First-principles data

crystal & symmetry & case & theory & remark & result \\
\hline
Nb5MoC3B3 & No. 156 & under 7.5 GPa & DFT (r2SCAN) & doubtful & shortest B nearest-neighbour distance 2.057 Å \\
MoFeB8 & C2/m & - & DFT (PBE) & - & shortest B nearest-neighbour distance 1.718 Å; maximum distance from B to its first-shell neighbors 2.030 Å \\
Al3B5N8 & No. 8 & - & DFT (r2SCAN) & - & shortest B nearest-neighbour distance 1.575 Å; maximum distance from B to its first-shell neighbors 1.712 Å \\
Ga2AlBAs4 & No. 6 & - & DFT (PBE) & - & shortest B nearest-neighbour distance 2.113 Å; maximum distance from B to its first-shell neighbors 2.253 Å \\
Ir2B3 & C2/m & - & DFT (r2SCAN) & - & shortest B nearest-neighbour distance 1.814 Å; maximum distance from B to its first-shell neighbors 2.264 Å \\
Fe2NiPtB4 & No. 6 & - & DFT (PBEsol) & - & shortest B nearest-neighbour distance 1.834 Å; maximum distance from B to its first-shell neighbors 2.283 Å \\
Ga2InBAs4 & No. 6 & - & DFT (r2SCAN) & - & shortest B nearest-neighbour distance 2.089 Å; maximum distance from B to its first-shell neighbors 2.290 Å \\